First-principles data

compound; space group; method; density of electronic states g(E) within roughly 0.2 eV on either side of the Fermi level [states/eV per atom]
TiS2; P-3m1; optB88-vdW; 0.137
Al₄CuNiPt₂; Amm2, orthorhombic; DFT-PBE; 0.291